{"formula": "Ti2Co3Ni3", "sg": "Pmmm", "xc": "r2SCAN", "calculated density [g/cm³]": 8.13, "decomposition energy ΔEd (compound minus competing phases) [meV/atom]": 22, "cohesive energy of the solid [eV atom⁻¹]": 5.00, "D(EF) [per eV per atom]": 0.32}